Simulation summary

* Sr₄BiNTe (space group I4mm, No. 107), holes: r2SCAN with spin–orbit coupling (remark: The undoped crystal's own electrons and holes change the coefficient by 10 μV/K or more up to 10¹⁸ per cm³ at 900 K, and the second set's often at heavier doping and lower temperature too. Those values hang on the gap, and on giving electrons and holes the same relaxation time. r2SCAN usually makes a gap too narrow. HSE06 gives these bands a gap of 0.94 eV) highest power factor over relaxation time (300 K) 3.7 ×10¹⁰ W/(m K² s), highest power factor over relaxation time (600 K) 13 ×10¹⁰ W/(m K² s), highest power factor over relaxation time (900 K) 27 ×10¹⁰ W/(m K² s)
* V₂WO₈ (space group Cm, No. 8), electrons: HSE06 with spin–orbit coupling highest power factor over relaxation time (300 K) 13 ×10¹⁰ W/(m K² s), highest power factor over relaxation time (600 K) 25 ×10¹⁰ W/(m K² s), highest power factor over relaxation time (900 K) 32 ×10¹⁰ W/(m K² s)